| Compound | Space group | Case | Functional | Remark | Result |
|---|---|---|---|---|---|
| amorphous SiO$_{2}$ bearing 2.1 trimethylsiloxy (OSiMe3) groups and 2.1 OH per nm² | - | C atom (in C2HF3O2; bonded to 3 F and C) of reacted CF3COOH (turned into C3H4F3O2 (with CH3 from the slab, on Si)), θ = 0.69 nm⁻² | r²SCAN ΔSCF on r²SCAN+rVV10 geometries | not checked against measurements; one small patch, and a learned potential made the glass; the surface is metastable, as it has a lower form; other products may be lower | C 1s binding energy shift relative to C bonded to 3 F and C in gas-phase CF$_{3}$COOH -2.11 eV; initial-state C 1s CLS vs. C with 3 F and one C as nearest neighbors in CF$_{3}$COOH vapor -1.21 eV; ΔBE_final-state(C 1s) vs. C bonded to 3 F and C in CF$_{3}$COOH(g) -0.90 eV |
| alpha-Al2O3 | R-3c | C on Al's site next to Cl on O's site, charge 0, atom: C with 2 O at 1.39 to 1.41 Å, 1 Cl at 2.01 Å and 1 Al at 2.17 Å, part of the defect | r²SCAN ΔSCF | such values missed their lab check; less sure, as charge may have moved towards the hole | ΔE$_{B}$(C 1s) relative to C_Al (q = +1) -4.05 eV; final-state screening term in ΔE$_{B}$(C 1s) relative to C_Al(q = +1) -0.21 eV |